Simulation summary

| formula | space group | system | theory | remark | result |
|---|---|---|---|---|---|
| MoSeTe | #187 | - | LDA | - | bulk modulus B0 56 GPa |
| TaWSe3Te | #156 | - | MS2 | doubtful: it includes the strain energy of another functional's geometry | formation energy per atom -0.5 eV atom⁻¹ |
| Al2PAs | R3m | -3.6% biaxial strain in the (11-20) plane | PBE+D3(BJ) | - | atomic volume 21 Å3/atom |
| Mg2ZnO3 | #164 | ε_biax = +2% in the (0001) plane | HSE06@PBE | - | theoretical direct gap Eg,dir 5.207 eV |